First-principles data

## Sn2TiGeSe8 in P-4, In substituting for Sn, 1 in 4
PBEsol0 results
computed gap between filled and empty levels: 0.000 eV